DFT results

When orthorhombic Ca4Pd3Si [Pmm2, No. 25] is calculated with r²SCAN, the n(Pd 4d) per atom summed over filled states is 9.6, the DOS-weighted average of E − EF over occupied Pd 4d states is -2.91 eV, the n(Si 3p) per atom summed over filled states is 3.6 and the DOS-weighted average of E − EF over occupied Si 3p states is -2.22 eV.
When orthorhombic MnFeAl2 [Pmm2, No. 25] is calculated with r²SCAN, the n(Mn 3d) per atom summed over filled states is 5.8, the DOS-weighted average of E − EF over occupied Mn 3d states is -2.50 eV, the n(Fe 3d) per atom summed over filled states is 6.8, the DOS-weighted average of E − EF over occupied Fe 3d states is -2.62 eV, the n(Al 3p) per atom summed over filled states is 2.5 and the DOS-weighted average of E − EF over occupied Al 3p states is -4.04 eV.
When tetragonal HfTi2As2 [P4/mbm, No. 127] is calculated with r²SCAN, the n(Hf 5d) per atom summed over filled states is 3.2, the DOS-weighted average of E − EF over occupied Hf 5d states is -2.43 eV, the n(Ti 3d) per atom summed over filled states is 3.0, the DOS-weighted average of E − EF over occupied Ti 3d states is -2.12 eV, the n(As 4s) per atom summed over filled states is 1.5 and the DOS-weighted average of E − EF over occupied As 4s states is -12.24 eV.
When rhombohedral Na3Li3CdCl8 [R-3m, No. 166] is calculated with r²SCAN, the n(Cd 4d) per atom summed over filled states is 10, the centre of gravity of the occupied Cd 4d states with respect to the top of the valence band is -6.30 eV, the n(Cl 3p) per atom summed over filled states is 5.7 and the centre of gravity of the occupied Cl 3p states with respect to the top of the valence band is -1.26 eV.
We ran r²SCAN on hexagonal LaNi3In2 [P-62m, No. 189] and found that its n(In 5s) per atom summed over filled states is 1.1, its DOS-weighted average of E − EF over occupied In 5s states is -6.26 eV, its n(In 5p) per atom summed over filled states is 2.3 and its DOS-weighted average of E − EF over occupied In 5p states is -2.95 eV.
We ran r²SCAN+rVV10 on triclinic C12H12Cl4N2O2U [P-1, No. 2] and found that its n(Cl 3p) per atom summed over filled states is 5.5 and its centre of gravity of the occupied Cl 3p states with respect to the top of the valence band is -1.12 eV.
We ran r²SCAN on orthorhombic RbTlBe2F6 [Imma, No. 74] and found that its n(F 2p) per atom summed over filled states is 5.6 and its centre of gravity of the occupied F 2p states with respect to the top of the valence band is -2.84 eV.
We ran r²SCAN+rVV10 on cubic BaCaAuBi [F-43m, No. 216] and found that its n(Ba 5p) per atom summed over filled states is 6.0, its centre of gravity of the occupied Ba 5p states with respect to the top of the valence band is -13.59 eV, its n(Au 5d) per atom summed over filled states is 9.9, its centre of gravity of the occupied Au 5d states with respect to the top of the valence band is -3.81 eV, its n(Bi 6s) per atom summed over filled states is 1.8 and its centre of gravity of the occupied Bi 6s states with respect to the top of the valence band is -10.12 eV.
We ran r²SCAN on Sr2ZnGa3 [Cm] and found that its n(Zn 3d) per atom summed over filled states is 10, its DOS-weighted average of E − EF over occupied Zn 3d states is -7.23 eV, its n(Ga 4s) per atom summed over filled states is 1.3, its DOS-weighted average of E − EF over occupied Ga 4s states is -6.12 eV, its n(Ga 4p) per atom summed over filled states is 2.7 and its DOS-weighted average of E − EF over occupied Ga 4p states is -2.12 eV.
When InV2O6 [C2] is calculated with r²SCAN+U, the n(O 2p) per atom summed over filled states is 4.8 and the centre of gravity of the occupied O 2p states with respect to the top of the valence band is -3.78 eV.
When tetragonal SrMnCoAs2 [I-4m2, No. 119] is calculated with r²SCAN, the n(As 4p) per atom summed over filled states is 4.4 and the DOS-weighted average of E − EF over occupied As 4p states is -3.25 eV.
We ran r²SCAN+U on monoclinic Na3Ni(AsO4)(CO3) [P21/m, No. 11] and found that its n(Ni 3d) per atom summed over filled states is 8.2, its centre of gravity of the occupied Ni 3d states with respect to the top of the valence band is -2.28 eV, its n(C 2p) per atom summed over filled states is 1.4, its centre of gravity of the occupied C 2p states with respect to the top of the valence band is -6.14 eV, its n(As 4s) per atom summed over filled states is 0.5 and its centre of gravity of the occupied As 4s states with respect to the top of the valence band is -8.50 eV.
When rock-salt NaH is calculated with r²SCAN, the n(H 1s) per atom summed over filled states is 1.6 and the centre of gravity of the occupied H 1s states with respect to the top of the valence band is -0.81 eV.
When Sr2Cu16Zn [R3m] is calculated with r²SCAN, the n(Cu 3d) per atom summed over filled states is 9.8, the DOS-weighted average of E − EF over occupied Cu 3d states is -3.09 eV, the n(Zn 3d) per atom summed over filled states is 10 and the DOS-weighted average of E − EF over occupied Zn 3d states is -7.72 eV.
When orthorhombic Pd2Pt5Bi [Pbam, No. 55] is calculated with r²SCAN, the n(Bi 6p) per atom summed over filled states is 2.9 and the DOS-weighted average of E − EF over occupied Bi 6p states is -5.15 eV.
When HfZrPd2 [Amm2] is calculated with r²SCAN, the n(Hf 5d) per atom summed over filled states is 2.9, the DOS-weighted average of E − EF over occupied Hf 5d states is -2.49 eV, the n(Zr 4d) per atom summed over filled states is 2.9, the DOS-weighted average of E − EF over occupied Zr 4d states is -2.41 eV, the n(Pd 4d) per atom summed over filled states is 9.1 and the DOS-weighted average of E − EF over occupied Pd 4d states is -4.13 eV.
We ran r²SCAN on cubic ScRhPdSn [F-43m, No. 216] and found that its n(Sc 3d) per atom summed over filled states is 1.8, its DOS-weighted average of E − EF over occupied Sc 3d states is -2.71 eV, its n(Rh 4d) per atom summed over filled states is 8.5, its DOS-weighted average of E − EF over occupied Rh 4d states is -2.52 eV, its n(Pd 4d) per atom summed over filled states is 9.3 and its DOS-weighted average of E − EF over occupied Pd 4d states is -3.69 eV.
When cubic Sr12Cu6In [Im-3, No. 204] is calculated with r²SCAN, the n(Cu 3d) per atom summed over filled states is 9.9, the DOS-weighted average of E − EF over occupied Cu 3d states is -2.95 eV, the n(In 5s) per atom summed over filled states is 1.7, the DOS-weighted average of E − EF over occupied In 5s states is -4.78 eV, the n(In 5p) per atom summed over filled states is 3.6 and the DOS-weighted average of E − EF over occupied In 5p states is -0.75 eV.
We ran r²SCAN on USnO [P4/nmm] and found that its n(U 6d) per atom summed over filled states is 1.8, its DOS-weighted average of E − EF over occupied U 6d states is -4.65 eV, its n(U 5f) per atom summed over filled states is 3.0, its DOS-weighted average of E − EF over occupied U 5f states is -0.89 eV, its n(Sn 5s) per atom summed over filled states is 1.4 and its DOS-weighted average of E − EF over occupied Sn 5s states is -7.18 eV.
When orthorhombic ordered Pd2Sb0.5As0.5 [Cmc21, No. 36] is calculated with r²SCAN, the n(Pd 4d) per atom summed over filled states is 9.3, the DOS-weighted average of E − EF over occupied Pd 4d states is -3.14 eV, the n(Sb 5s) per atom summed over filled states is 1.5, the DOS-weighted average of E − EF over occupied Sb 5s states is -10.44 eV, the n(Sb 5p) per atom summed over filled states is 3.2 and the DOS-weighted average of E − EF over occupied Sb 5p states is -4.65 eV.
We ran r²SCAN on orthorhombic Sc2TiNiCu2Al3 [Amm2, No. 38] and found that its n(Cu 3d) per atom summed over filled states is 9.6, its DOS-weighted average of E − EF over occupied Cu 3d states is -3.64 eV, its n(Al 3p) per atom summed over filled states is 2.6 and its DOS-weighted average of E − EF over occupied Al 3p states is -2.86 eV.
We ran r²SCAN on orthorhombic YAgSn3 [Pbcm, No. 57] and found that its n(Y 4d) per atom summed over filled states is 2.3, its DOS-weighted average of E − EF over occupied Y 4d states is -2.15 eV, its n(Ag 4d) per atom summed over filled states is 9.8, its DOS-weighted average of E − EF over occupied Ag 4d states is -5.29 eV, its n(Sn 5s) per atom summed over filled states is 1.5 and its DOS-weighted average of E − EF over occupied Sn 5s states is -7.14 eV.
We ran r²SCAN on trigonal ScHf3Al8 [P3m1, No. 156] and found that its n(Sc 3d) per atom summed over filled states is 1.9, its DOS-weighted average of E − EF over occupied Sc 3d states is -1.58 eV, its n(Hf 5d) per atom summed over filled states is 3.2, its DOS-weighted average of E − EF over occupied Hf 5d states is -1.89 eV, its n(Al 3p) per atom summed over filled states is 2.3 and its DOS-weighted average of E − EF over occupied Al 3p states is -3.83 eV.
When cubic InHfF6 [Fm-3m, No. 225] is calculated with r²SCAN, the n(F 2p) per atom summed over filled states is 5.5 and the centre of gravity of the occupied F 2p states with respect to the top of the valence band is -6.04 eV.